* ordered Cu2MgSi0.5Ge0.5Se3.5S0.5 [Pm, No. 6]: DFT (PBEsol) calculated VBM–CBM gap 0.40 eV
* ordered Mg0.5Cd0.5Te [Cm, No. 8]: r2SCAN meta-GGA calculated largest energy gap near the Fermi level 2.035 eV, calculated HOMO-LUMO gap 2.035 eV
* Hf4Co7Ge6 [Im-3m, No. 229], Nb(Co) center (6-fold site), 1/14 substitution: DFT-LDA (remark: doubtful: it includes the strain energy of another functional's geometry) ΔE_sub 0.86 eV
* RbLiZnSe2 [I-4m2], neutral Zn-on-Li antisite, 25-atom cell, from the pure elements: DFT (PBEsol) E_form 2.74 eV
* NbRh (101) [P4/mmm, No. 123], 9.1-Å-thick slab: TM WF 4.64 eV
* Lu2Si2O7 (010) [P21/c, No. 14], 15.9-Å-thick slab: r2SCAN+rVV10 E_surf 1.41 J m⁻²
* Zr3Ti3Sn2Si [P-62m, No. 189], Mn(Zr) center, 1/9 substitution: r2SCAN+rVV10 (remark: doubtful: it includes the strain energy of another functional's geometry) ΔE_sub 1.78 eV
* Nb14WZn [P4/mmm, No. 123]: r2SCAN meta-GGA N(E) within ~0.4 eV of E_F 1.029 states/eV per atom
* HfZr12Al3 [P4/mmm, No. 123]: r2SCAN+D3(BJ)-ATM N(E) within ~0.4 eV of E_F 0.981 states/eV per atom
* ordered PtSe1.5Te0.5 [P2/m, No. 10], neutral Vac(Se) center (site 3 of 3), supercell size: 24 atoms: SCAN+rVV10 N(E) within ~0.4 eV of E_F 0.293 states/eV per atom
* LiBeAs [P63mc], (11-20) surface, 9.6 Å film: MACE-MPA-0 (machine-learned potential) E_surf 0.70 J m⁻²
* CoNi5 (100) [Cmmm, No. 65], 10.4-Å-thick slab: r2SCAN+rVV10 N(E) within ~0.2 eV of E_F 0.980 states/eV per atom, electron spin polarization in an energy window around E_F -76.22 %, largest local spin magnetic moment μ_spin 2.130 Bohr magnetons